{"formula": "PdTl2Br2Cl4(100) slab", "sg": "#139", "case": "t_film = 10.4 Å", "xc": "r²SCAN", "E_vac − E_VBM [eV]": 7.21}
{"formula": "Cs2KIrF6(110) slab", "sg": "#225", "case": "t_film = 6.4 Å", "xc": "GGA-PBEsol", "calculated direct band gap [eV]": 1.990}
{"formula": "Fe3Co8Pd2", "sg": "#12", "xc": "SevenNet-0 (machine-learned potential)", "GH [GPa]": 54.91, "isotropic Young's modulus in the Voigt–Reuss–Hill (VRH) scheme [GPa]": 149.8, "highest Γ-point phonon frequency of the simulation cell [cm-1]": 265.9, "Poisson's ratio (Voigt–Reuss–Hill average)": 0.364, "polycrystalline longitudinal sound velocity [km s⁻¹]": 5.268, "aggregate shear-wave velocity VS [km s⁻¹]": 2.435}
{"formula": "Cs2TlAs(010) slab", "sg": "#11", "case": "t_film = 7.5 Å", "xc": "WC", "electron affinity χ [eV]": 1.78}
{"formula": "CsKCd2P2", "sg": "P-3m1", "xc": "GGA-PBEsol", "E_form [eV atom⁻¹]": -0.33}
{"formula": "Nb4WC2N3", "sg": "#156", "xc": "r²SCAN+rVV10", "D(E) averaged from about 0.4 eV below to about 0.4 eV above EF [states/eV per atom]": 0.310}
{"formula": "MnZnF4", "sg": "P21/c", "case": "(010) surface, 4.8 Å film", "xc": "SOGGA", "remark": "not the ground state", "net magnetization [μB per atom]": 0.83}
{"formula": "PdAu3Cu2In3", "sg": "P-62m", "case": "(10-10) surface, 6.6 Å film", "xc": "PET-MAD-S 1.6 (machine-learned potential)", "surface energy per unit area [J m⁻²]": 1.04}
{"formula": "Co4Ni2Al9", "sg": "#146", "xc": "r²SCAN", "volume [Å^3/atom]": 13.4}
{"formula": "BaSrW2O8(100) slab", "sg": "#119", "case": "t_film = 7.8 Å", "xc": "HISS+SOC", "E_vac − E_VBM [eV]": 8.99}
{"formula": "Pt4Cu3AgBi8", "sg": "#164", "xc": "r²SCAN", "theoretical density [g/cm³]": 12.47, "average nearest-neighbor distance ⟨dNN⟩ [angstrom]": 2.770, "cell parameter a [angstrom]": 8.841, "cell parameter along the c axis [angstrom]": 5.413, "mean nearest-neighbour (NN) distance of silver for a coordination number of 8 [angstrom]": 2.912, "mean nearest-neighbour (NN) distance of copper for a coordination number of 8 [angstrom]": 2.861}
{"formula": "MgLu2Ge2", "sg": "#127", "xc": "r²SCAN+SOC", "remark": "doubtful: it includes the strain energy of another functional's geometry", "E_form [eV atom⁻¹]": -0.80}